TiN in Fm-3m, cleavage through a sheet of P on N sites in the (100) plane, 2.79 P per nm² or 1 per 4 primitive cells of the plane, neutral cell, cut between atomic planes 2.12 Å apart, with Ti and N outermost on both sides
functional: RPBE on rescaled r2SCAN geometries
remark: not checked against measurements
relaxed ΔW_sep per P atom (bulk-to-surface E_seg, negative if embrittling): -3.28 eV
change in relaxed work of separation ΔW_sep/W_sep,0 relative to the pure crystal: -70.5 %
relaxed work of separation W_sep (both surfaces combined): 0.604 J/m2

Ir (iridium) in Fm3̄m, (111) cleavage through a layer of substitutional P on Ir sites, P coverage 3.91 atoms nm⁻² or 1 per 4 primitive 1×1 cells, no net cell charge, cleavage through a 2.22 Å interlayer gap
functional: DFT (r2SCAN)
remark: this method missed its lab check
relaxed ΔW_sep per P atom (bulk-to-surface E_seg, negative if embrittling): -1.43 eV
change in relaxed work of separation ΔW_sep/W_sep,0 relative to the pure crystal: -17.7 %